DFT results

a vacuum-separated Hf$_{0.5}$Zr$_{0.5}$O$_2$ (100) slab containing 8 cation planes and constructed from the tetragonal structure (space group P42/nmc) (hkl relative to a 3.6 Å × 3.6 Å × 5.2 Å cell, alternating Hf and Zr cation planes, each surface covered with 5 H$_2$O per 37 Å² cell) was studied in one-shot HSE06 on r²SCAN+rVV10 orbitals and geometries (remark: the same calculation in r2SCAN+rVV10 missed its lab check; the bare film is only metastable; it may have no barrier to the lower form; only metastable), where its ΔE$_{ads}$ per H$_2$O vs. the bare slab (exothermic if negative) equals -0.985 eV.
a vacuum-separated ZrO$_2$ (001) slab containing 6 cation planes and constructed from the tetragonal structure (space group P42/nmc) (Miller indices referred to a 3.6 × 3.6 × 5.2 Å cell, 2 NH$_3$ adsorbed per 26 Å² surface cell on each side) was studied in one-shot HSE06 on r²SCAN+rVV10 orbitals and geometries (remark: not checked against measurements; the bare film is only metastable; it may have no barrier to the lower form; only metastable), where its ΔE$_{ads}$ per NH$_3$ vs. the bare slab (exothermic if negative) equals -0.644 eV.
Within r²SCAN+rVV10, an unsupported (011) nanosheet comprising 6 cationic layers of orthorhombic Pca21-HfO$_2$ (spontaneous polarization along c, positive termination takes up 1 OH⁻ and negative termination 1 H⁺, both per 37 Å²) (remark: not checked against measurements; the bare film is only metastable) is found to have an E$_{ads}$ per charge pair put on the faces of the bare film by taking up H$_2$O (negative if favourable) of -3.487 eV.